Within r2SCAN+rVV10, a (0001) slab in vacuum with 6 cation layers cleaved from bulk wurtzite AlN (space group P6_3mc) (2×2 cell, with 1 × (Cl⁻ added on the positive face and H⁺ added on the negative face) per 33 Å² cell, faces named by its polarization as cut) (remark: not checked against measurements; the film left that phase as it relaxed, and what it became depends on the search) is found to have an excess energy per surface area (mean of both faces, relative to the crystal and free HCl at 0 K) of 1.780 J/m² and an energy relative to the bulk wurtzite (P63mc) phase and free HCl at 0 K of 308.5 meV per cation. Within r2SCAN-D4/SMD//B3LYP-D4, the splitting of Si(OSiH3)3-OSiH3 (model cluster for SiO2) at its Si–O bond by the HF2⁻ anion together with the NH4⁺ cation in aqueous medium (associative route in 1 M pre-associated etchant with 3 extra explicit solvent waters) (remark: this method missed its lab check) is found to have a Gibbs energy of the reactant complex relative to the separated reactants (25 °C) of 32.4 kJ/mol, a Gibbs energy of the first transition state relative to the separated reactants (Si-F forms, 25 °C) of 51.4 kJ/mol, a Gibbs energy of the intermediate relative to the separated reactants (adduct, 25 °C) of 35.2 kJ/mol, a Gibbs energy of the second transition state relative to the separated reactants (Si-O breaks and 2 H transfers, 25 °C) of 52.5 kJ/mol and a Gibbs energy of the product complex relative to the separated reactants (25 °C) of 15.9 kJ/mol. Within PBEsol, the band of the Si-O stretch of OH bonded to Hf and Si (one mode per cell) at the reacting site after the step O-HfCl3* + O → O-HfOCl2* + Cl (earlier: HfCl4 binds at O-H and loses Cl as HCl) on (101)-oriented alpha-cristobalite SiO2 with 4.9 Q3 Si-OH surface sites per nm² (computational cell 1.6 nm² in area) (remark: not checked against measurements; the product may have lower forms) is found to have an infrared intensity (per cell, field normal to the surface) of 38 km/mol. Within ωB97X-D3(BJ), the reactant-side complex (gas-phase protolysis, Nb(OH)3F2 + H2O → Nb(OH)4F + HF) (singlet spin state) is found to have a Nb-F distance (bond that the reaction breaks) of 1.93 Å, a Nb-F Mayer bond order (bond that the reaction breaks) of 0.79, a H-O distance (bond that the reaction breaks) of 0.97 Å, a H-O Mayer bond order (bond that the reaction breaks) of 0.95, a Nb-O distance (bond that the reaction forms) of 2.38 Å and a Nb-O Mayer bond order (bond that the reaction forms) of 0.34.